monoclinic PbBa2O3 (No. 14), (100) slab / r2SCAN / γ_surf 0.32 J/m2